orthorhombic PdNaF<sub>3</sub> (space group Pnma, #62) by r²SCAN -> heat of formation -2.0 eV per atom
rhombohedral Sc<sub>15</sub>Rb<sub>7</sub>S<sub>18</sub> (space group R-3, #148) by r2SCAN+rVV10 -> computed E<sub>g</sub> 0.0 eV